Simulation summary

Al<sub>2</sub>PSb in Pmm2, lead at the aluminum position (PbAl) (next to 3 P and 1 Sb), 1 in every 12 substituted | DFT (LDA) (remark: doubtful) | net spin magnetization integrated over the cell 0.000 Bohr magnetons | largest single-site spin moment (m<sub>max</sub>) 0.000 Bohr magnetons
WSeS in P-6m2, Bi substituting for S (site 2 of 2), 1 in 12 | PBE+D3(BJ) (remark: doubtful) | net spin magnetization integrated over the cell 0.912 Bohr magnetons
anhydrite (CaSO4) in Cmcm, Y substituting for Ca, 1 in 8 | DFT (r2SCAN) | net spin magnetization integrated over the cell 1 Bohr magnetons
Mg<sub>2</sub>SSe in P-4m2, arsenic at the selenium position (AsSe), 1 in every 8 substituted | DFT (PBEsol) | net spin magnetization integrated over the cell 0.998 Bohr magnetons | largest single-site spin moment (m<sub>max</sub>) 0.288 Bohr magnetons
Ba<sub>2</sub>CaWO<sub>6</sub> in I4/m, neutral vacant calcium site (VCa), 40-atom host supercell | DFT (PBE) | net spin magnetization integrated over the cell 2 Bohr magnetons | largest single-site spin moment (m<sub>max</sub>) 0.117 Bohr magnetons
SnS<sub>2</sub> in I4<sub>1</sub>/amd, phosphorus at the sulfur position (PS), 1 in every 16 substituted | DFT (r2SCAN) | net spin magnetization integrated over the cell 0.997 Bohr magnetons | largest single-site spin moment (m<sub>max</sub>) 0.318 Bohr magnetons
NASICON-type RbSn<sub>2</sub>P<sub>3</sub>O<sub>12</sub>, bismuth at the tin position (BiSn) (site 2 of 2), 1 in every 4 substituted | DFT (PBEsol) | net spin magnetization integrated over the cell 1 Bohr magnetons | largest single-site spin moment (m<sub>max</sub>) 0.166 Bohr magnetons
ZrGeO4 in F222, P substituting for O (5-fold site), under +1.5% of biaxial strain in the (110) plane (on the ordered crystal's own axes), 5% P | DFT (PBE) | net spin magnetization integrated over the cell 1 Bohr magnetons | largest single-site spin moment (m<sub>max</sub>) 0.579 Bohr magnetons
H<sub>4</sub>PF in P6<sub>3</sub>mc, neutral vacant hydrogen site (VH) (next to 1 F), 36-atom host supercell | DFT (PBE) | net spin magnetization integrated over the cell 1 Bohr magnetons | largest single-site spin moment (m<sub>max</sub>) 0.350 Bohr magnetons
Pb<sub>2</sub>ZrTiO<sub>6</sub> in I4mm, nitrogen at the oxygen position (NO) (next to 1 Zr), 1 in every 18 substituted | DFT (PBE) | net spin magnetization integrated over the cell 1 Bohr magnetons | largest single-site spin moment (m<sub>max</sub>) 0.854 Bohr magnetons
TiSiO<sub>4</sub> in P2<sub>1</sub>, nitrogen at the oxygen position (NO) (site 3 of 4), x_N = 4.17% | PBEsol+U | net spin magnetization integrated over the cell 1 Bohr magnetons | largest single-site spin moment (m<sub>max</sub>) 0.511 Bohr magnetons
fluorite-type BaCl<sub>2</sub>, yttrium at the barium position (YBa), 1 in every 8 substituted | AM05 | net spin magnetization integrated over the cell 0.996 Bohr magnetons | largest single-site spin moment (m<sub>max</sub>) 0.623 Bohr magnetons
orthorhombic La<sub>2</sub>Ti<sub>2</sub>O<sub>7</sub> in Cmc2<sub>1</sub>, indium at the titanium position (InTi) (site 2 of 2), 1 in every 8 substituted | DFT (LDA) | net spin magnetization integrated over the cell 1 Bohr magnetons | largest single-site spin moment (m<sub>max</sub>) 0.482 Bohr magnetons
HfSiC2 in P3m1, Ga substituting for Si (site 1 of 2), 25% Ga | DFT (PBE) (remark: doubtful) | net spin magnetization integrated over the cell 0.318 Bohr magnetons | largest single-site spin moment (m<sub>max</sub>) 0.084 Bohr magnetons
CsRb<sub>3</sub>H<sub>4</sub> in Pm-3m, neutral vacant hydrogen site (VH) (next to 2 Cs and 4 Rb), 32-atom host supercell | DFT (PBEsol) | net spin magnetization integrated over the cell 1 Bohr magnetons | largest single-site spin moment (m<sub>max</sub>) 0.013 Bohr magnetons
NaLiNb<sub>2</sub>O<sub>6</sub> in R3, neutral lithium on the niobium site (LiNb) (site 1 of 2), 40-atom host supercell | vdW-DF-cx | net spin magnetization integrated over the cell 4 Bohr magnetons | largest single-site spin moment (m<sub>max</sub>) 0.744 Bohr magnetons